Calculated properties

SevenNet-0 (machine-learned potential) predicts that tetragonal V<sub>3</sub>HfCN<sub>3</sub> (P4mm) has a formation energy of -1.04 eV atom⁻¹.
PBE+SOC predicts that cubic W<sub>3</sub>Ag (Pm-3m) has a formation energy of 0.55 eV atom⁻¹.
DFT (LDA) predicts that cubic NiCl (Fm-3m) (remark: doubtful) has a formation energy of -0.09 eV atom⁻¹.
DFT-PBEsol predicts that NaTaN2 (R-3m) has a formation energy of -0.99 eV atom⁻¹.
TPSS predicts that B19 TiPt (Pmma) (remark: doubtful: it includes the strain energy of another functional's geometry) has a formation energy of -0.91 eV atom⁻¹.
DFT-PBEsol gives cubic Mg<sub>2</sub>FeF<sub>6</sub> (Fm-3m) a formation energy of -2.21 eV atom⁻¹.
SevenNet-0 (machine-learned potential) predicts that hexagonal AgBaAs (P-6m2) has a formation energy of -0.83 eV atom⁻¹.
DFT-PBEsol predicts that cubic Sr<sub>4</sub>TeSe<sub>3</sub> (Pm-3m) has a formation energy of -1.95 eV atom⁻¹.
DFT-PBEsol predicts that tetragonal TiPt<sub>2</sub>Al (P4mm) has a formation energy of -0.84 eV atom⁻¹.
DFT-PBE gives VNb2N3 (P-6m2) a formation energy of -1.12 eV atom⁻¹.
DFT-r2SCAN gives cubic Zr<sub>3</sub>TiN<sub>4</sub> (Pm-3m) a formation energy of -1.90 eV atom⁻¹.
DFT-PBEsol predicts that rhombohedral HfWMoC<sub>2</sub> (R3m) has a formation energy of -0.24 eV atom⁻¹.
DFT-r2SCAN gives trigonal GaB<sub>2</sub>N<sub>2</sub>P (P3m1) a formation energy of -0.47 eV atom⁻¹.
DFT-PBEsol gives orthorhombic GaAlNP (Pmm2) a formation energy of -0.50 eV atom⁻¹.
DFT-PBEsol gives tetragonal TiH<sub>2</sub> (titanium(II) hydride) (P4<sub>2</sub>/mnm) a formation energy of -0.37 eV atom⁻¹. Experimentally, TiH2 (phase not stated) has a formation enthalpy of -144 kJ/mol (from standard enthalpy of decomposition to metal and H2).
DFT-PBE predicts that rhombohedral InAlNSb (R3m) has a formation energy of 0.02 eV atom⁻¹.